DFT results

GaAlP2 (P21/m) by DFT (PBEsol) → heat of formation -0.3 eV/atom
TaVSi2Sb2 (P4mm, No. 99) by MS2 (remark: doubtful: it includes the strain energy of another functional's geometry) → heat of formation -0.3 eV/atom
Ag2GeSe2Te (Cmc21) by r2SCAN meta-GGA → heat of formation -0.2 eV/atom
In2Ga3AsSb4 (R3m, No. 160) by PET-OMat-S+D3(BJ) (machine-learned potential) → heat of formation -0.1 eV/atom